Calculated properties

DFT (r2SCAN) predicts that CaRh6Zn5 in Immm has a plasma energy ħω_p of 4.90 eV, an rms Fermi velocity ⟨v_F²⟩^(1/2) of 5.07 ×10⁵ m/s, a figure of merit ρ_0λ of 10.9 ×10⁻¹⁶ Ω m², a minimum unscreened plasma frequency of 4.66 eV, a plasma frequency along the direction where it is highest of 5.10 eV and a resistivity–mean free path product along the best axis of 10.1 ×10⁻¹⁶ Ω m². DFT (r2SCAN) gives YPd6Au6 in No. 71 a plasma energy ħω_p of 4.66 eV, an rms Fermi velocity ⟨v_F²⟩^(1/2) of 5.87 ×10⁵ m/s, a figure of merit ρ_0λ of 14.2 ×10⁻¹⁶ Ω m², a minimum unscreened plasma frequency of 4.52 eV, a plasma frequency along the direction where it is highest of 4.85 eV and a resistivity–mean free path product along the best axis of 12.7 ×10⁻¹⁶ Ω m². r²SCAN+rVV10 gives CrTa2SeS5 in No. 8 a plasma energy ħω_p of 1.54 eV, an rms Fermi velocity ⟨v_F²⟩^(1/2) of 2.07 ×10⁵ m/s, a figure of merit ρ_0λ of 45.7 ×10⁻¹⁶ Ω m², a minimum unscreened plasma frequency of 0.33 eV, a plasma frequency along the direction where it is highest of 1.89 eV and a resistivity–mean free path product along the best axis of 30.3 ×10⁻¹⁶ Ω m². DFT (r2SCAN) gives Mg6AgAu3 in No. 11 a plasma energy ħω_p of 6.26 eV, an rms Fermi velocity ⟨v_F²⟩^(1/2) of 9.99 ×10⁵ m/s, a figure of merit ρ_0λ of 13.2 ×10⁻¹⁶ Ω m², a minimum unscreened plasma frequency of 5.83 eV, a plasma frequency along the direction where it is highest of 6.85 eV and a resistivity–mean free path product along the best axis of 11.1 ×10⁻¹⁶ Ω m². DFT (r2SCAN) gives Ti5Ni4Ru in No. 123 a plasma energy ħω_p of 4.47 eV, an rms Fermi velocity ⟨v_F²⟩^(1/2) of 3.10 ×10⁵ m/s, a figure of merit ρ_0λ of 8.00 ×10⁻¹⁶ Ω m², a minimum unscreened plasma frequency of 3.40 eV, a plasma frequency along the direction where it is highest of 4.93 eV and a resistivity–mean free path product along the best axis of 6.66 ×10⁻¹⁶ Ω m². DFT (r2SCAN) predicts that ordered Hf0.25Ti0.75Sb0.5As0.5 in No. 156 has a plasma energy ħω_p of 2.16 eV, an rms Fermi velocity ⟨v_F²⟩^(1/2) of 3.01 ×10⁵ m/s, a figure of merit ρ_0λ of 34.5 ×10⁻¹⁶ Ω m², a minimum unscreened plasma frequency of 1.81 eV, a plasma frequency along the direction where it is highest of 2.32 eV and a resistivity–mean free path product along the best axis of 30.0 ×10⁻¹⁶ Ω m². DFT (r2SCAN) gives RhPt6Ag in No. 123 a plasma energy ħω_p of 5.93 eV, an rms Fermi velocity ⟨v_F²⟩^(1/2) of 4.60 ×10⁵ m/s, a figure of merit ρ_0λ of 7.38 ×10⁻¹⁶ Ω m², a minimum unscreened plasma frequency of 5.26 eV, a plasma frequency along the direction where it is highest of 6.24 eV and a resistivity–mean free path product along the best axis of 6.72 ×10⁻¹⁶ Ω m². DFT (r2SCAN) gives ordered Hf0.4Zr0.6 in No. 15 a plasma energy ħω_p of 3.46 eV, an rms Fermi velocity ⟨v_F²⟩^(1/2) of 3.95 ×10⁵ m/s, a figure of merit ρ_0λ of 17.6 ×10⁻¹⁶ Ω m², a minimum unscreened plasma frequency of 3.34 eV, a plasma frequency along the direction where it is highest of 3.66 eV and a resistivity–mean free path product along the best axis of 14.9 ×10⁻¹⁶ Ω m². DFT (r2SCAN) predicts that NiRhB in F-43m has a plasma energy ħω_p of 7.22 eV, an rms Fermi velocity ⟨v_F²⟩^(1/2) of 5.55 ×10⁵ m/s and a figure of merit ρ_0λ of 5.66 ×10⁻¹⁶ Ω m². DFT (r2SCAN) gives ScIn2Sn in P4/mmm a plasma energy ħω_p of 6.12 eV, an rms Fermi velocity ⟨v_F²⟩^(1/2) of 8.56 ×10⁵ m/s, a figure of merit ρ_0λ of 12.4 ×10⁻¹⁶ Ω m², a minimum unscreened plasma frequency of 6.06 eV, a plasma frequency along the direction where it is highest of 6.24 eV and a resistivity–mean free path product along the best axis of 12.0 ×10⁻¹⁶ Ω m². DFT (r2SCAN) predicts that NbSn in No. 198 has a plasma energy ħω_p of 3.48 eV, an rms Fermi velocity ⟨v_F²⟩^(1/2) of 4.78 ×10⁵ m/s and a figure of merit ρ_0λ of 19.9 ×10⁻¹⁶ Ω m². DFT (r2SCAN) gives IrAuIn4 in No. 123 a plasma energy ħω_p of 6.68 eV, an rms Fermi velocity ⟨v_F²⟩^(1/2) of 9.55 ×10⁵ m/s, a figure of merit ρ_0λ of 10.9 ×10⁻¹⁶ Ω m², a minimum unscreened plasma frequency of 6.42 eV, a plasma frequency along the direction where it is highest of 6.81 eV and a resistivity–mean free path product along the best axis of 10.5 ×10⁻¹⁶ Ω m². DFT (r2SCAN) gives U2Rh2Sn in No. 127 a plasma energy ħω_p of 1.69 eV, an rms Fermi velocity ⟨v_F²⟩^(1/2) of 1.49 ×10⁵ m/s, a figure of merit ρ_0λ of 31.1 ×10⁻¹⁶ Ω m², a minimum unscreened plasma frequency of 1.62 eV, a plasma frequency along the direction where it is highest of 1.82 eV and a resistivity–mean free path product along the best axis of 24.6 ×10⁻¹⁶ Ω m². DFT (r2SCAN) gives PtGaSi in No. 129 a plasma energy ħω_p of 6.57 eV, an rms Fermi velocity ⟨v_F²⟩^(1/2) of 9.27 ×10⁵ m/s, a figure of merit ρ_0λ of 11.6 ×10⁻¹⁶ Ω m², a minimum unscreened plasma frequency of 5.75 eV, a plasma frequency along the direction where it is highest of 6.94 eV and a resistivity–mean free path product along the best axis of 10.3 ×10⁻¹⁶ Ω m². DFT (r2SCAN) gives Sc6Ni7Zn16 in No. 225 a plasma energy ħω_p of 2.83 eV, an rms Fermi velocity ⟨v_F²⟩^(1/2) of 2.87 ×10⁵ m/s and a figure of merit ρ_0λ of 19.4 ×10⁻¹⁶ Ω m². DFT (r2SCAN) predicts that La2Cu2Ge3 in No. 63 has a plasma energy ħω_p of 2.36 eV, an rms Fermi velocity ⟨v_F²⟩^(1/2) of 4.69 ×10⁵ m/s, a figure of merit ρ_0λ of 44.3 ×10⁻¹⁶ Ω m², a minimum unscreened plasma frequency of 1.40 eV, a plasma frequency along the direction where it is highest of 2.72 eV and a resistivity–mean free path product along the best axis of 33.5 ×10⁻¹⁶ Ω m².